* FeRuP8 in C2, No. 5, temperature: 300: Boltzmann equation in PET-MAD, on a structure that the potential relaxed and DFT didn't average lattice thermal conductivity at 300 K from the Boltzmann transport equation with a machine-learned potential 30.80 W/(m·K), lattice contribution to the thermal conductivity at 300 K, maximum over all directions (Boltzmann transport, machine-learnt potential) 36.24 W/(m·K), smallest principal value of the MLIP-based BTE lattice thermal conductivity tensor at 300 K 26.35 W/(m·K), ratio of largest to smallest principal lattice thermal conductivity at 300 K from the phonon Boltzmann equation with a machine-learnt potential 1.38, average isotopically pure lattice thermal conductivity at 300 K (BTE, machine-learning potential) 31.71 W/(m·K), mean frequency-normalised phonon linewidth at 300 K from MLIP-based Boltzmann transport 0.39 %
* La5AsS4 in I4/mmm, No. 139: r2SCAN+rVV10 mean atomic volume 26 Å3/atom
* rhombohedral BS, carriers: electrons: PBEsol, with HSE06's band energies (remark: not converged) μ_n (basal plane) 88 cm2/V·s
* MgTaVIr3Sb3 in Cm, No. 8: DFT (r2SCAN) theoretical bandgap 0.4 eV
* NaCa3Gd4Ti3Ta4NbO28 in P1, No. 1: hybrid DFT (HSE06) theoretical bandgap 4.5 eV
* Be3SeS2 in Imm2, No. 44: Boltzmann equation in r2SCAN fractional contribution of intermode tunnelling to κ_ph at T = 300 K from the phonon Boltzmann equation in r2SCAN 0.15 %, lattice thermal conductivity anisotropy ratio κ_max/κ_min at 300 K (BTE, r2SCAN) 1.44, smallest principal value of the lattice thermal conductivity tensor at 300 K from the Boltzmann transport equation with r²SCAN 54.33 W/(m·K), mean relative phonon linewidth at 300 K (BTE, r2SCAN) 0.31 %, κ_l,avg at T = 300 K (r²SCAN) 62.4 W/(m·K)
* beta-MnS in F-43m: DFT (r2SCAN) mass per unit volume 3.40 g/cm3, decomposition energy (negative if stable) -99 meV atom⁻¹, energy of cohesion 4.21 eV per atom [experiment: density = 3.27 g/cm³ (β, red, cubic); MnS (Fm-3m): cohesive energy = 773 kJ/mol (heats of formation)]
* Li2MgHfNb2W3O18 in P1, No. 1: DFT (r2SCAN) mass per unit volume 6.44 g/cm3, decomposition energy (negative if stable) 43 meV atom⁻¹, energy of cohesion 6.37 eV per atom
* Mg3Ga8Se9S6 in P1, No. 1: DFT (r2SCAN) mass per unit volume 4.03 g/cm3, decomposition energy (negative if stable) 36 meV atom⁻¹, energy of cohesion 3.56 eV per atom
* GaAlSi6As2 in R3m, No. 160: hybrid DFT (HSE06) N_v*K* (electrons, HSE06) 11.5, minimum eigenvalue of the electron effective mass tensor at the HSE06 level 0.25 m0, HSE06 electron effective mass along the heaviest direction 1.25 m0, smallest HSE06-calculated vertical energy difference between the electron band and the next band near the CB edge 0.27 eV, assured N_v*K* for electrons (HSE06) 11.5, assured conduction-band density of states effective mass at the HSE06 level 1.74 m0
* InSbO3 in Pnma, No. 62: r2SCAN+rVV10 theoretical bandgap 2.2 eV
* SnONH in R3m: HSE06+D3 mean atomic volume 11 Å3/atom